Simulation summary

We ran transition-state theory on RPBE//r²SCAN+rVV10 on the reaction SiH3CH3(g) → SiH2CH3* + H* (dissociative adsorption) at the two atoms of one dimer (bare Si and bare Si) on bromine-passivated (2×1) reconstruction of the silicon (001) surface, outside the reaction site (2.36 nm² slab cell) (remark: r2SCAN+rVV10 missed its lab check on barriers) and found that its log10 of the rate of crossing the barrier in s⁻¹ (from the gas at 1 Torr, per free site, 400 °C) is -1.3, its log10 of the rate of crossing the barrier in s⁻¹ (from the gas at 1 Torr, per free site, 600 °C) is -0.6, its log10 of the rate of crossing the barrier in s⁻¹ (from the gas at 1 Torr, per free site, 800 °C) is -0.1 and its log10 of the rate of crossing the barrier in s⁻¹ (from the gas at 1 Torr, per free site, 1000 °C) is 0.2.

We ran transition-state theory on RPBE//r²SCAN+rVV10 on the etch step (*O)2SiF2 + HF(g) → (*O)SiF3 + *OH (HF breaking the Si-O back bond) on OH-terminated α-quartz SiO2(0001) (9.7 geminal silanols/nm²) (lateral cell area of 1.44 nm²) (remark: r2SCAN+rVV10 missed its lab check on barriers; a higher saddle may lie on the way) and found that its log10 of the rate of crossing the barrier in s⁻¹ (from the gas at 1 Torr, per free site, 25 °C) is -18.9, its log10 of the rate of crossing the barrier in s⁻¹ (from the gas at 1 Torr, per free site, 250 °C) is -9.8, its log10 of the rate of crossing the barrier in s⁻¹ (from the gas at 1 Torr, per free site, 600 °C) is -4.9, its log10 of the rate constant of crossing the barrier in s⁻¹ (from the adsorbed state, 25 °C) is -14.2, its log10 of the rate constant of crossing the barrier in s⁻¹ (from the adsorbed state, 250 °C) is -2.9 and its log10 of the rate constant of crossing the barrier in s⁻¹ (from the adsorbed state, 600 °C) is 3.1.